Calculated properties

trigonal Mg2Al2Se5 in P-3m1, In(Al), 1 in 8; MS1 (remark: doubtful: it includes the strain energy of another functional's geometry); substitutional energy: 1.0 eV
chalcopyrite AgAlSe2, P(Al), 1 in 8; PET-OMat-S (machine-learned potential); substitutional energy: 3.3 eV
KZnSb in P-6m2, In substituting for Zn, 1 in 8; r²SCAN+D3(BJ); substitutional energy: 0.8 eV
CuAu-ordered CuInS2 in P-4m2, Ga(In), 1 in 8; DFT-PBEsol; substitutional energy: -0.3 eV
orthorhombic MnAl6, Li(Mn), 1 in 4; r²SCAN+rVV10; substitutional energy: 1.7 eV
KAg2 in P63/mmc, La substituting for K, 1 in 12; r²SCAN+D3(BJ)-ATM+SOC (remark: doubtful: it includes the strain energy of another functional's geometry); substitutional energy: -0.5 eV
rutile GeO2 in P42/mnm, Li substituting for Ge, 1 in 8; DFT (r2SCAN); substitutional energy: 6.2 eV
rhombohedral La6Ir2CoAu in R3, Ag(Ir) (next to 1 Au and 6 La), 1 in 6; r²SCAN+SOC (remark: doubtful: it includes the strain energy of another functional's geometry); substitutional energy: 1.4 eV
tetragonal Sc4SiTe3 in I4/mmm, Sb(Si), 1 in 4; MACE-MPA-0 (machine-learned potential); substitutional energy: -0.6 eV
CaTeO4 in P2/c, Mg substituting for Ca, 1 in 8; DFT (r2SCAN); substitutional energy: 1.5 eV
hexagonal Zr5NiSb3 in P63/mcm, Ta(Zr) (8-fold site), 1 in 20; DFT-PBEsol; substitutional energy: 1.2 eV
monoclinic AgFeS2O8 in C2/m, Ti(Fe), 1 in 4; DFT (r2SCAN) (remark: not the ground state; doubtful); substitutional energy: -4.6 eV
orthorhombic Mn3B2O6 in Pnnm, N(O) (site 2 of 2), 1 in 24; r²SCAN+rVV10 (remark: not the ground state; doubtful: it includes the strain energy of another functional's geometry); substitutional energy: 3.4 eV
NaCl-type InP, Cl(P), 1 in 16; DFT (r2SCAN); substitutional energy: -2.3 eV
L12 FePt3, Li(Pt), 1 in 24; DFT (r2SCAN) (remark: not the ground state); substitutional energy: -0.5 eV
orthorhombic Pd3In in Pmmn, Mg(In), 1 in 8; DFT-PBEsol; substitutional energy: 0.0 eV
monoclinic Ag2In2SSe3 in C2, Sb(S), 1 in 4; r²SCAN+D3(BJ); substitutional energy: 2.0 eV
tetragonal In2SnS in I-42d, As(Sn), 1 in 8; hybrid DFT (HSE06) (remark: doubtful: it includes the strain energy of another functional's geometry); substitutional energy: -0.1 eV
RbPO3 in P21/c, K substituting for Rb, 1 in 8; DFT-PBEsol; substitutional energy: 0.0 eV
tetragonal AgZnPO4 in I-4, Sb(P), 1 in 5; DFT (r2SCAN); substitutional energy: 5.1 eV
triclinic ordered In0.625Ga0.375P in P1, Pb(In) (site 1 of 5), 1 in 10; BEEF-vdW (remark: doubtful: it includes the strain energy of another functional's geometry); substitutional energy: 1.5 eV
GaAl3B2P6 in C2, As substituting for P (next to 2 Al and 2 B), 1 in 18; hybrid DFT (HSE06) (remark: doubtful: it includes the strain energy of another functional's geometry); substitutional energy: 0.3 eV
tetragonal MgAl2O4 in I41/amd, Cr(Al), 1 in 8; hybrid DFT (HSE06); substitutional energy: 2.0 eV
tetragonal Pd9NiIn2 in P4/mmm, Cu(Pd) (site 3 of 4), 1 in 18; DFT-PBEsol; substitutional energy: 0.2 eV